DFT results

formula; space group; case; method; volume [Å³ per atom]
InBa2O3F; P4/nmm; -; WC; 17.2
Pd2NbCd; P4/mmm; -; r²SCAN; 16.5
Al2PSb; R3m; -1.5% biaxial strain in the (10-10) plane; PET-OMAD-S+D3(BJ) (machine-learned potential); 23.3
Au4Al3Ca; P4/mmm; -; r²SCAN; 17.8
PbRbSbCl6; P312; under an applied pressure of 1.5 GPa; PBEsol+D3; 30.4
Nb5Si; Cmmm; -; HSE; 17.0
Nb6CN2; P-31m; -; HSE; 13.4
Sn2Cu2Ni3Co; Fmmm; -; WC; 12.8